Calculated properties

O₄RhSb (#109)
functional: r2SCANh
enthalpy of formation: -1.34 eV/atom